According to r2SCAN, Sr₂NiRh₃ (R3̄m) has a density of 8.17 g/cm³, an energy above competing phases of 10 meV/atom, a cohesive energy of 4.31 eV/atom and a states at Fermi level of 0.84 per eV per atom.